Simulation summary

| Compound | Space group | System | Theory | Remark | Result |
|---|---|---|---|---|---|
| gallium mononitride | - | iron–vacancy complex (Fe_Ga–V_N), spin state with total moment 5 μB for defect charge +3 and 4 μB for defect charge +2, metastable form of the defect at charge +3 | DD-r²SCAN | such values missed their lab check | lattice relaxation energy in charge state +3, starting from the relaxed structure of charge state +2 0.45 eV; Huang–Rhys factor S for relaxation in charge state +3 from the geometry of charge state +2 14; effective mode energy in charge state +3, one-dimensional +3/+2 configuration coordinate 25 meV; lattice relaxation energy in charge state +2, starting from the relaxed structure of charge state +3 0.44 eV; Huang–Rhys factor S for relaxation in charge state +2 from the geometry of charge state +3 14; effective mode energy in charge state +2, one-dimensional +3/+2 configuration coordinate 25 meV |
| clean NiAl(110) surface | - | ordered monolayer of the phosphonic acid C6H7O3P (R-PO(OH)2 → RPO3* + H2, R = phenyl), surface density 4.33 molecules per nm², 2 in each cell | BEEF-vdW on rev-vdW-DF2 geometries | not checked against measurements | grafting energy per molecule from the vapour onto the ungrafted surface (favourable when negative) -2.15 eV; substrate work function before coating 4.89 eV |
| amorphous In-Ga-Zn oxide (In:Ga:Zn = 1:3:6) | - | Zn atom (neighbours O at 1.95, 1.98 and 2.08 Å; H at 1.76 Å; nearest metal Zn at 2.82 Å; 1.76 Å from the defect) at an O vacancy holding one H (charge 0; as H on metal; the missing O was bonded to 1 Ga and 3 Zn; nearest metals Zn at 1.8 Å, Zn at 2.0 Å, Ga at 2.2 Å, Zn at 2.5 Å and Zn at 3.2 Å) | LAK on r²SCAN geometries | not checked against measurements; a learned potential made the glass; the isotropic part lacks core polarization; this form is never the stable one in HSE06 | zinc-67 isotropic hyperfine constant 20.5 MHz; zinc-67 principal hyperfine parameter A of smallest magnitude 18.5 MHz; intermediate-magnitude ⁶⁷Zn A-tensor principal component 19.1 MHz; principal ⁶⁷Zn HFCC (largest in magnitude) 24.0 MHz |
| O interstitial in amorphous In-Ga-Zn-O (In:Ga:Zn = 2:1:2) | - | - | HSE06 (relaxed in HSE06) | a learned potential made the glass; not checked against measurements; it may sooner change its charge at most sites; a lower hop is often missed | standard deviation over sites of the lowest single-hop barrier (charge 0, the O-O bond passes to another pair of O) 0.17 eV |
| the gas-phase protolysis InCl2I + HI → InClI2 + HCl | - | - | transition-state theory with Eckart tunneling on ωB97M-V//ωB97X-D3(BJ) | this method missed its lab check on rates; overstated, as the saddle lies below the reactants | log10 of the reaction efficiency k/k_coll at 100 °C in the high-pressure limit -3.0; log10 of the reaction efficiency k/k_coll at 200 °C in the high-pressure limit -3.2; log10 of the reaction efficiency k/k_coll at 300 °C in the high-pressure limit -3.3; log10 of the reaction efficiency k/k_coll at 400 °C in the high-pressure limit -3.3 |
| germanium | - | vacancy–oxygen complex (V_Ge–O_i), total magnetic moment 1 μB for q = -1 and 0 μB for q = -2 | DD-r²SCAN | such values missed their lab check | vertical defect-to-conduction-band transition energy, initial charge -2 0.27 eV; vertical PL energy, valence band hole captured by the defect at q = -2 0.43 eV; vertical absorption energy for exciting a valence band electron to the defect at charge -1 0.67 eV |
| W2N | I41/amd | interstitial Pd | PBEsol on r²SCAN geometries | not checked against measurements; the host's order may not be its lowest; a lower, disordered structure isn't counted | Pd defect formation energy (reference: elemental bulk Pd) 5.24 eV |
| thermal ALD of iridium from (ethylcyclopentadienyl)(1,3-cyclohexadiene)iridium(I) and O2 on Ir(211) | - | doses: 10 Pa for 2 s then 100 Pa for 10 s, with 5 s purges, chd: 1,3-cyclohexadiene | a mean-field microkinetic model on rev-vdW-DF2 (worse than guessing on published processes) | this model missed its lab check; every site acts as a step edge in the model; the precursor already loosens a ligand as it lands; the model has no sink for the precursor's carbon, so any that stays limits growth; crowding rests on a rough rule; no growth of Ir, with solid IrO2 favoured; that may be false, as this functional puts deposition too far uphill; not yet steady | net Ir deposition per ALD cycle at 100 °C -0.017 atoms/nm²; net Ir deposition per ALD cycle at 300 °C 0.028 atoms/nm² |
| HfC | Fm-3m | interstitial Mg | RPBE on r²SCAN geometries | not checked against measurements | Mg defect formation energy (reference: elemental bulk Mg) 7.71 eV |
| La2O3(0001) (hexagonal, hydroxylated, 10.0 OH/nm²) | - | surface O atom (bonded to H and 2 La, and to In of the adsorbate; donating an H bond to O; 0.2 Å above the adsorbate-free surface's top heavy atom) beside the adsorbed product of the step O-H* + InMe3 → O-InMe2* + CH4, θ = 0.83 nm⁻² | HSE06 ΔSCF on r²SCAN+rVV10 geometries | its lab check passed, but had no case like this; one of several forms of this termination; the surface is metastable, as it has a lower form; the substrate's O line converged slowly; the product may have lower forms; a little less sure, as it converged slowly | O 1s binding energy shift relative to the substrate peak 2.38 eV |
| hydroxylated monoclinic HfO2(-111), with 2.3 terminal OH and 2.3 bridging OH per nm² | - | S atom (bonded to 3 F, and to O of the surface) of intact adsorbed SF4, coverage 0.76 per nm² | PBEsol ΔSCF on r²SCAN+rVV10 geometries | not checked against measurements; partly dissociated, with a bond stretched by over 18%; at best metastable, as a reacted form is lower; less sure, as electrons probably drifted into a level that the hole pulls down | S 2p3/2 binding energy shift relative to S bonded to 4 F in gas-phase SF4 -2.25 eV |
| amorphous In-Ga-O with In:Ga = 1:5 | - | O atom (bonded to 3 Ga; 3.24 Å from the defect) at an O vacancy (charge +2; the missing O was bonded to 3 Ga; nearest metals Ga at 1.6 Å, Ga at 2.4 Å, Ga at 3.1 Å, In at 3.3 Å and Ga at 3.6 Å) | HSE06 on r²SCAN geometries | such values missed their lab check; a learned potential made the glass; includes a lasting rearrangement of the glass | ¹⁷O C_Q 6.63 MHz |
| amorphous Al2SiO5 | - | reaction Si-O + H2 → Si-H + H-O of one molecule with one Si-O bond, at one 1.57 Å bond picked for a low transition state, with the attacked Si bonded to 4 O, and the leaving O to 1 Si and 1 Al at an angle of 121° to the bond | r²SCAN+rVV10 | a learned potential made the glass; the attacked bond doesn't fully break | ΔE_ZPE for the reaction (starting from the free gas and the empty glass) 0.25 eV |
| a Si dangling bond (backed by three Si) near the interface of HfO2 on Si(001) | - | 0.7 Å into the Si from interface 2, the lower (001) face of Si against HfO2, total charge -1, reaction: Si-H + H in a bond of the channel → bare Si + H2 | HISS | one path at one site in one model; the atom ends bonded to another, not bare; only one step of a longer route, starting from an intermediate; the products have a lower arrangement; the same calculation in HSE06 missed its lab check | backward barrier 0.87 eV; reaction energy 0.25 eV |
| bulk AlAs (F-43m) in which 3.12% of the aluminum sites are occupied by cadmium (impurity density 6.8×10²⁰ cm⁻³) | - | neutral dopants in a periodic supercell, undoped r2SCAN lattice parameters, without SOC | HSE06 on r²SCAN geometries | not checked against measurements | depth of EF below the valence-band edge for rigid undoped-host bands with the same hole count 0.150 eV; g(EF) of the undoped host in the rigid-band model at equal hole concentration 6.7e+21 per eV per cm³ |
| amorphous In-Zn-O with In:Zn = 2:1 | - | Zn atom (bonded to 4 O; 3.60 Å from the defect) at an O vacancy holding two H (charge +2; as one H on metal and a hydroxyl; the missing O was bonded to 2 In and 2 Zn; nearest metals Zn at 2.2 Å, In at 2.2 Å, Zn at 2.3 Å, In at 2.6 Å and In at 2.9 Å) | HSE06 on r²SCAN geometries | such values missed their lab check; a learned potential made the glass; includes a lasting rearrangement of the glass | ⁶⁷Zn quadrupole coupling C_Q (eQV_zz/h) 7.6 MHz |